Calculated properties

SrGa2 in Imma by r2SCAN -> mean Bader basin volume (Sr) 19.8 Å³, mean Bader basin volume (Ga) 25.2 Å³
Mg-Ag compound Mg5Ag in P4/mmm, No. 123 by r2SCAN -> reflectance (450 nm) 89 %, reflectance (550 nm) 89 %, reflectance (633 nm) 87 %, reflectance (650 nm) 87 %